Computed values

At the PBEsol level, substitutional Ga on the Zn site (site 1 of 2) in ordered Mg$_{0.5}$Zn$_{0.5}$Te [R3m, #160] (1 in every 8 substituted) (remark: doubtful: the moment doesn't fit the electron count, so bands are partly filled on this k-mesh) shows a total spin moment per cell of 0.650 Bohr magnetons and a largest on-site spin moment of 0.140 Bohr magnetons.
At the SevenNet-l3i5 (machine-learned potential) level, zinc(II) oxide (ZnO) [F-43m, #216] shows a polycrystalline longitudinal sound velocity of 5.870 km s⁻¹, a transverse wave speed c$_{T}$ in a polycrystalline solid of 2.677 km s⁻¹ and a Debye temperature from elastic constants of 388.2 K. Measurements on ZnO (P63mc) find a longitudinal speed of sound of 6340 m/s. Measurements on ZnO (wurtzite, P63mc) find a Debye temperature of 416 K (calorimetric, low-temperature limit). Measurements on ZnO (zincite, P63mc) find a transverse speed of sound of 2.95 km/s.
At the LDA level, the (110) surface of Cs2NaScF6 [Fm-3m] (9.1 Å film) shows a surface energy per unit area of 0.49 J/m2.
According to PBE, Si4GeC3 [P-43m] (remark: doubtful: it includes the strain energy of another functional's geometry) has an enthalpy of mixing ΔH$_{mix}$ from the F-43m end members SiGe and SiC of 404.3 meV per atom.
At the PBE level, ordered In$_{0.25}$Ga$_{0.25}$Al$_{0.5}$N (11-20) [P3m1, #156] (slab thickness = 8.1 Å) shows a mean nearest-neighbour distance of 1.903 Å, a separation of the film's two opposite outermost atomic planes of 7.133 Å and a minimum interatomic distance of 1.800 Å.
According to PBEsol, a neutral Hf vacancy defect (next to 1 S and 5 Se) in a sheet of HfSSe (supercell of 27 atoms) (remark: doubtful) has a VBM depth below vacuum of 5.93 eV.
At the r²SCAN level, PbSn$_{2}$Cs$_{3}$I$_{9}$ [P-3m1, #164] shows a ρ of 4.479 g/cc, a mean nearest-neighbour distance of 3.377 Å, a cell length a of 8.853 Å, a c of 10.84 Å, an average distance between Sn and its 6 nearest neighbours of 3.111 Å and an average distance between Pb and its 6 nearest neighbours of 3.169 Å.
According to r²SCAN, ordered SnSe$_{0.5}$Te$_{0.5}$ (11-20) [R-3m, #166] (slab thickness = 6.5 Å) has a WF of 4.38 eV.
At the PBE level, substitutional N in a sheet of carbon (C) (1 in every 32 substituted) (remark: doubtful: the moment doesn't fit the electron count, so bands are partly filled on this k-mesh) shows a total spin moment per cell of 0.556 Bohr magnetons and a largest on-site spin moment of 0.049 Bohr magnetons.
According to GLLB-SC, a 2D sheet of MoSeTe [P-3m1, #164] (2-layer slab) has a calculated band gap of 0.95 eV.
At the PBE level, a 2D sheet of 1T-platinum(IV) selenide (2-layer slab) shows a VBM depth below vacuum of 4.80 eV.
According to PBEsol, the (11-20) surface of Ca2NCl [R-3m] (9.0 Å film) has a mean nearest-neighbour distance of 2.419 Å, a separation of the film's two opposite outermost atomic planes of 7.537 Å and a minimum interatomic distance of 2.220 Å.
According to LDA, substitutional Pb on the As site (site 1 of 2) in Cu$_{6}$As$_{2}$P$_{3}$Br$_{3}$ [R3, #146] (1 in every 4 substituted) (remark: doubtful: it includes the strain energy of another functional's geometry) has a substitutional energy of 0.22 eV.
At the PBE level, TaPb$_{2}$YO$_{6}$ [Amm2, #38] shows a directionally averaged hole effective mass (harmonic mean) of 0.765 m₀, a Voigt–Reuss–Hill shear modulus of 16.69 GPa and a VRH-averaged elastic modulus E of 46.20 GPa.
At the PBE level, substitutional Ag on the Cu site in Al$_{2}$CuNi [P4/mmm, #123] (dopant: Ag, 12.5%) shows a density of states N(E) averaged over approximately E$_{F}$ ± 0.4 eV of 0.238 states/eV per atom.
According to MACE-MPA-0 (machine-learned potential), a (11-20)-oriented surface of zinc tin nitride (ZnSnN$_{2}$) [P-6m2, #187] (slab thickness = 5.4 Å) has a surface energy per unit area of 1.08 J/m2.
According to r²SCAN, the (100) surface of Cu3Se2 [P-421m] (9.6 Å film) has a density of states N(E) averaged over approximately E$_{F}$ ± 0.2 eV of 0.725 states/eV per atom.
According to PBEsol, vacancy-ordered double perovskite caesium hexachloroplatinate has an orientationally averaged electronic relative permittivity ε$_{r}$,∞ of 3.245, an orientationally averaged refractive index in the long-wavelength limit of 1.801 and a birefringence (n$_{e}$ − n$_{o}$) of 0.000. As measured, it has a refractive index of 1.757 (cubic I1_1, at 589 nm).
At the PBEsol level, ordered Ga$_{0.2}$Al$_{0.8}$Sb [Imm2, #44] shows an electron effective mass m* of 0.16 m₀.
At the LDA level, Cd$_{2}$Al$_{2}$Mg$_{3}$ [Cm, #8] shows a volume of 19.2 A^3/atom.
At the PBEsol level, CdLiNaSiO$_{4}$ [Pmm2, #25] shows an average distance between Na and its 4 nearest neighbours of 2.264 Å.
At the HSE06 level, In$_{6}$PN$_{5}$ (10-10) [P31m, #157] (slab thickness = 10.9 Å) shows a conduction band minimum below the vacuum level of 4.26 eV.
According to r²SCAN, O3-potassium chromium disulfide has a cell length a of 3.648 Å and a c of 21.25 Å. In experiments on KCrS2 (R-3m), a = 3.62, c = 21.16 Å (NaHF2 type, hexagonal axes).
At the r²SCAN level, a 2D sheet of β-magnesium dichloride (1-layer-thick film) shows a conduction band minimum below the vacuum level of 1.75 eV.